Crystal  Space group  System  Functional  DOS within ~0.4 eV of EF [states/eV per atom]
VZr3Ti2N6  P-3m1  on the lattice of HfZr3Ti2N6  HSE12  0.349